Computed values

Task: estimate the PBEsol + spin-orbit coupling result for HgSb2 (space group P-3m1, trigonal).
Answer: temperature coefficient of resistance (TCR) at 300 K 0.34 % per K, 77 K resistivity 5.1 μΩ·cm, ρ_wire (8 nm, 300 K, best of three axes) 43 μΩ·cm, current-weighted average electron MFP ⟨ℓ⟩ at 300 K 7.5 nm, τ_Drude (300 K) 6.3 fs and electronic thermal conductivity from the Wiedemann–Franz law at 300 K 32 W/(m K)

Q: What does r2SCAN meta-GGA give for Al16Pt7Zr6 (space group Fm-3m, cubic)?
A: The temperature coefficient of resistance (TCR) at 300 K is 0.37 % per K, the 77 K resistivity is 11 μΩ·cm, the ρ_wire (8 nm, 300 K, best of three axes) is 110 μΩ·cm, the current-weighted average electron MFP ⟨ℓ⟩ at 300 K is 6.1 nm, the τ_Drude (300 K) is 9.8 fs and the electronic thermal conductivity from the Wiedemann–Franz law at 300 K is 11 W/(m K).

Task: estimate the r2SCAN meta-GGA result for TaHfN (space group P4/nmm, tetragonal).
Answer: temperature coefficient of resistance (TCR) at 300 K 0.39 % per K, 77 K resistivity 3.9 μΩ·cm, ρ_wire (8 nm, 300 K, best of three axes) 40 μΩ·cm, current-weighted average electron MFP ⟨ℓ⟩ at 300 K 5.1 nm, τ_Drude (300 K) 7.0 fs and electronic thermal conductivity from the Wiedemann–Franz law at 300 K 28 W/(m K)

Task: estimate the PBEsol + spin-orbit coupling result for indium monoantimonide-IV (space group Cmcm, orthorhombic).
Answer: temperature coefficient of resistance (TCR) at 300 K 0.34 % per K, 77 K resistivity 4.7 μΩ·cm, ρ_wire (8 nm, 300 K, best of three axes) 22 μΩ·cm, current-weighted average electron MFP ⟨ℓ⟩ at 300 K 8.0 nm, τ_Drude (300 K) 6.8 fs and electronic thermal conductivity from the Wiedemann–Franz law at 300 K 34 W/(m K)

Task: estimate the r2SCAN meta-GGA result for MgIn3 (space group Pm-3m).
Answer: temperature coefficient of resistance (TCR) at 300 K 0.34 % per K, 77 K resistivity 1.8 μΩ·cm, ρ_wire (8 nm, 300 K, best of three axes) 20 μΩ·cm, current-weighted average electron MFP ⟨ℓ⟩ at 300 K 12 nm, τ_Drude (300 K) 7.8 fs and electronic thermal conductivity from the Wiedemann–Franz law at 300 K 88 W/(m K)

Q: What does r2SCAN meta-GGA give for C40 niobium disilicide?
A: The temperature coefficient of resistance (TCR) at 300 K is 0.41 % per K, the 77 K resistivity is 2.5 μΩ·cm, the ρ_wire (8 nm, 300 K, best of three axes) is 34 μΩ·cm, the current-weighted average electron MFP ⟨ℓ⟩ at 300 K is 8.1 nm, the τ_Drude (300 K) is 13 fs and the electronic thermal conductivity from the Wiedemann–Franz law at 300 K is 24 W/(m K).

Q: What does r2SCAN meta-GGA give for PdMgSm (space group P-62m, hexagonal)?
A: The temperature coefficient of resistance (TCR) at 300 K is 0.35 % per K, the 77 K resistivity is 13 μΩ·cm, the ρ_wire (8 nm, 300 K, best of three axes) is 53 μΩ·cm, the current-weighted average electron MFP ⟨ℓ⟩ at 300 K is 3.5 nm, the τ_Drude (300 K) is 7.3 fs and the electronic thermal conductivity from the Wiedemann–Franz law at 300 K is 12 W/(m K).

Q: What does r2SCAN meta-GGA give for Ga4NiEr (space group Cmcm, orthorhombic)?
A: The temperature coefficient of resistance (TCR) at 300 K is 0.35 % per K, the 77 K resistivity is 4.0 μΩ·cm, the ρ_wire (8 nm, 300 K, best of three axes) is 29 μΩ·cm, the current-weighted average electron MFP ⟨ℓ⟩ at 300 K is 7.9 nm, the τ_Drude (300 K) is 9.5 fs and the electronic thermal conductivity from the Wiedemann–Franz law at 300 K is 34 W/(m K).